First-principles data

Li₄AlGa₃O₈ [C2] was studied in DFT (PBE), where its enthalpy of mixing ΔH_mix from the P41212 end members LiAlO₂ and LiGaO₂ equals 2.458 meV atom⁻¹.
Within DFT (PBEsol), the (001) surface of HfSn [P2₁3] (11.2 Å thick film) is found to have a γ_surf of 1.30 J/m².
Within PBE+rVV10L, a free-standing 2D crystal of 2H-WTe₂ (1-layer) is found to have an electron affinity (EA) of 3.63 eV.
Within DFT (PBEsol), a neutral Nb vacancy (5-fold site) in Nb4CN2 [I-4m2] (35-atom cell) is found to have a density of electronic states g(E) within roughly 0.4 eV on either side of the Fermi level of 0.447 states/eV per atom.
The (100) surface of SnGeO₄ [I4̄m2] (5.8 Å thick film) was studied in HSE06@PBE, where its ionisation energy equals 7.72 eV.
Within r²SCAN+D3(BJ), rocksalt BaO is found to have a calculated direct band gap of 2.315 eV. Measurements on it find a smallest direct gap of 3.98 eV (NaCl type, single crystal, 2 K, direct gap at X point).
A (100)-oriented slab of MnAlGe (~10 Å thick, outermost Mn replaced by Na) was studied in DFT (PBE), where its work function equals 2.22 eV.
Ba₄Ti₂PtO₁₀ [Cmce] was studied in DFT (PBEsol), where its formation energy per atom equals -2.73 eV/atom.